* rock-salt CaSe in Fm3̄m, No. 225: r2SCAN elastic shear modulus 36 GPa, Young's modulus 88 GPa
* Al₂MgSi₁₀O₂₄ in P1, No. 1: r2SCAN EST (electron) 0.99 eV, self-trapped electron level depth 2.84 eV, E_CBM − E_level for an electron self-trapped on magnesium 2.84 eV
* Mo₃TaN₆ in P6₃/mcm, No. 193, (101̄3) facet: r2SCAN γ_surf 2.01 J/m²
* BeSnAsP in Cc: derived from HSE06, and from the study of doping limits (r²SCAN, against HSE06's band edges) energy difference between the n-type and p-type doping limits 1.49 eV
* La₂₃CmCu₂₄Bi₃₂ in I4̄, No. 82: r²SCAN+rVV10 (remark: with spin-orbit coupling) E_hull (compound itself excluded from the hull) 32 meV/atom
* LiFeVO4 in Pnma: r²SCAN+U ΔHf -2.19 eV per atom
* CdCu₈Mg₇P₈ in P4̄m2, No. 115: the study of doping limits (r²SCAN, against HSE06's band edges) EC − EF at the n-type doping limit 1.06 eV, EF − EV at the p-type doping limit 0.30 eV
* Sc₄HfSiO₂₀As₄ in Imma, No. 74: r2SCAN cell volume per atom 11.4 Å3/atom